Calculated properties

With r²SCAN+U+rVV10, we obtain for RbTi₂Cl₇ (P2₁/m) a minimum Ti–Cl interatomic distance of 2.27 angstrom and a minimum Rb–Cl interatomic distance of 3.47 angstrom.
Calculations on RbK₄Br₅ (Immm) with r²SCAN+rVV10 yield a minimum K–Br interatomic distance of 3.26 angstrom and a minimum Rb–Br interatomic distance of 3.31 angstrom.
With r²SCAN, we obtain for Ta₃W₁₃ (Amm2) a shortest W–W bond length of 2.73 angstrom and a minimum Ta–W interatomic distance of 2.76 angstrom.
With r²SCAN+U+rVV10, we obtain for TlMoBr₆ (P1̄) a minimum Mo–Br interatomic distance of 2.59 angstrom and a minimum Tl–Br interatomic distance of 2.79 angstrom.
With r²SCAN, we obtain for Cu2NiSi (I-4m2) a shortest Cu–Cu bond length of 2.49 angstrom, a minimum Cu–Ni interatomic distance of 2.49 angstrom and a minimum Cu–Si interatomic distance of 2.49 angstrom.
Calculations on La4TeSeS2 (P2/m) with r²SCAN+rVV10 yield a minimum La–S interatomic distance of 2.87 angstrom, a minimum La–Se interatomic distance of 3.12 angstrom and a minimum La–Te interatomic distance of 3.21 angstrom.
With r²SCAN, we obtain for MoCr₂PtN (P4/mmm) a minimum Cr–N interatomic distance of 1.97 angstrom, a minimum Mo–N interatomic distance of 2.03 angstrom and a minimum Mo–Pt interatomic distance of 2.79 angstrom.
Calculations on TlCrWO6 (P312) with r²SCAN+U yield a minimum W–O interatomic distance of 1.92 angstrom, a minimum Cr–O interatomic distance of 1.98 angstrom and a minimum Tl–O interatomic distance of 2.27 angstrom.
Calculations on Ra₃Mn₂IrO₉ (R3̄m) with r²SCAN+U yield a minimum Ir–O interatomic distance of 1.95 angstrom, a minimum Mn–O interatomic distance of 1.95 angstrom and a minimum Ra–O interatomic distance of 2.93 angstrom.
Calculations on Sn₃GeSe₄ (P2/c) with r²SCAN+rVV10 yield a minimum Ge–Se interatomic distance of 2.64 angstrom and a minimum Sn–Se interatomic distance of 2.82 angstrom.
With r²SCAN, we obtain for LaZnAlGe₂ (P3m1) a minimum Zn–Ge interatomic distance of 2.53 angstrom, a minimum Al–Ge interatomic distance of 2.54 angstrom and a minimum La–Ge interatomic distance of 3.07 angstrom.
Calculations on NaSrInBr₆ (P3̄1c) with r²SCAN+rVV10 yield a minimum In–Br interatomic distance of 2.70 angstrom, a minimum Na–Br interatomic distance of 2.98 angstrom and a minimum Sr–Br interatomic distance of 3.03 angstrom.
Calculations on SrPtCuIn5 (Imm2) with r²SCAN yield a minimum Cu–In interatomic distance of 2.59 angstrom, a minimum Pt–In interatomic distance of 2.66 angstrom and a minimum Sr–Pt interatomic distance of 3.48 angstrom.
With r²SCAN+U, we obtain for Rb₂SrPuBr₆ (P2₁/c) a minimum Pu–Br interatomic distance of 3.02 angstrom, a minimum Sr–Br interatomic distance of 3.03 angstrom and a minimum Rb–Br interatomic distance of 3.44 angstrom.
With r²SCAN, we obtain for TiPt₈Zn₂ (C2/m) a minimum Pt–Zn interatomic distance of 2.64 angstrom and a minimum Ti–Pt interatomic distance of 2.70 angstrom.
Calculations on Tl₃DyBi₂Se₆ (C2/m) with r²SCAN+rVV10 yield a minimum Dy–Se interatomic distance of 2.88 angstrom, a minimum Bi–Se interatomic distance of 2.94 angstrom and a minimum Tl–Se interatomic distance of 3.24 angstrom.
With r²SCAN, we obtain for ScZrSn (P4/nmm) a minimum Sc–Sn interatomic distance of 3.01 angstrom and a shortest Zr–Zr bond length of 3.01 angstrom.
Calculations on CrCoIr₆ (P6̄m2) with r²SCAN yield a minimum Co–Ir interatomic distance of 2.65 angstrom and a minimum Cr–Ir interatomic distance of 2.65 angstrom.
Calculations on NaScIn₂I₆ (R3) with r²SCAN+rVV10 yield a minimum Sc–I interatomic distance of 2.87 angstrom, a minimum Na–I interatomic distance of 3.09 angstrom and a minimum In–I interatomic distance of 3.45 angstrom.
Calculations on Mg₅Zr₄ (I4/mmm) with r²SCAN yield a shortest Zr–Zr bond length of 3.07 angstrom and a shortest Mg–Mg bond length of 3.08 angstrom.
Calculations on PdTiTe₂ (P2₁/c) with r²SCAN+rVV10 yield a minimum Pd–Te interatomic distance of 2.62 angstrom and a minimum Pd–Ti interatomic distance of 2.74 angstrom.
With r²SCAN, we obtain for ZrCo3Ge2 (C2/m) a minimum Co–Ge interatomic distance of 2.26 angstrom, a minimum Zr–Co interatomic distance of 2.80 angstrom and a minimum Zr–Ge interatomic distance of 2.82 angstrom.
With r²SCAN+U+rVV10, we obtain for NiPuCl₆ (C2/m) a minimum Ni–Cl interatomic distance of 2.40 angstrom and a minimum Pu–Cl interatomic distance of 2.58 angstrom.
Calculations on NaZn₂BO₄ (I4̄2m) with r²SCAN yield a minimum B–O interatomic distance of 1.49 angstrom, a minimum Zn–O interatomic distance of 1.97 angstrom and a minimum Na–O interatomic distance of 2.30 angstrom.